Calculated properties

We ran r2SCAN meta-GGA on lithium tantalate in R3c (LiNbO3-type structure, in biaxial tension in (11-20), equal strains in the plane, free along its normal) and found that its length of the most stretched Li–O bond at 0% biaxial strain is 2.034 Å, its length of the most stretched Li–O bond at 0.8% biaxial strain is 2.058 Å, its length of the most stretched Li–O bond at 2% biaxial strain is 2.098 Å, its length of the most stretched Li–O bond at 4% biaxial strain is 2.171 Å and its length of the most stretched Li–O bond at 6% biaxial strain is 2.343 Å.